Calculated properties

compound; space group; method; remark; average volume per atom [Å3/atom]
rhombohedral YCrO₃; No. 167; PET-OMat-S (machine-learned potential); not the ground state; 11.4